Within r2SCAN+rVV10, NaInSe2 in R-3m is found to have a shear modulus of elasticity of 29 GPa and an E of 71 GPa.